Calculated properties

CuHgF₈ (P1̄) by HSE06 -> calculated energy band gap 1.81 eV
Ti₂Nb₈Te₃Se₁₃ (P3m1) by r²SCAN -> ρ 6.65 g/cm3, energy above the convex hull of competing phases 12 meV/atom, cohesive energy (E_coh) 4.90 eV atom⁻¹, total DOS at the Fermi energy 0.28 per eV per atom
PdSi₂P₃ (Imm2) by r²SCAN -> average volume per atom 18.3 Å³/atom
Gd2Mg2O5 (P-1) by r²SCAN -> heat of formation -3.28 eV atom⁻¹
Ba2SrFeN3 (P21/m) by r²SCAN -> average volume per atom 21.4 Å³/atom
HgBe₄Se₅ (Cmc2₁) by r²SCAN+rVV10 -> average volume per atom 19.0 Å³/atom
MnThN3 (Pm-3m) by r²SCAN -> elastic shear modulus 86 GPa, elastic modulus (E) 230 GPa
rocksaline MgWN₂ by r²SCAN -> ρ 10.13 g/cm3, energy above the convex hull of competing phases -198 meV/atom, cohesive energy (E_coh) 5.89 eV atom⁻¹